Task: estimate the r2SCAN on HSE06 geometries result for a Mg atom occupying a Hf lattice site adjacent to a N atom occupying an O lattice site in m-HfO$_{2}$ (charge 0, spin 1/2, on the O site with 3 Hf at a mean 2.08 Å, about C1 symmetry, nucleus: O with 3 Hf at 2.14 to 2.18 Å and 1 Mg at 2.29 Å, 2.67 Å from the atom with the most spin) (remark: in a test radical the isotropic part was over 25% off the all-electron value).
Answer: isotropic part of the ¹⁷O hyperfine tensor -8.43 MHz and A$_{dip}$(¹⁷O) (A∥ = A$_{iso}$ + 2A_dip) -3.71 MHz

Task: estimate the HSE result for a Hf atom occupying an Al lattice site adjacent to a Zn atom occupying an Al lattice site in alpha-Al$_{2}$O$_{3}$ (charge -1, spin 1/2, about C1 symmetry, nucleus: O with 2 Al at 1.78 to 1.88 Å, 1 Zn at 1.96 Å and 1 Hf at 2.13 Å, 2.13 Å from the atom with the most spin).
Answer: isotropic part of the ¹⁷O hyperfine tensor -11.3 MHz, A$_{dip}$(¹⁷O) (A∥ = A$_{iso}$ + 2A_dip) -3.80 MHz, eQV_zz/h at the ¹⁷O nucleus 2.47 MHz, η 0.52, atomic spin population (Voronoi partitioning) 0.044 electrons and site-projected net spin of s character (PAW sphere) 0.001 electrons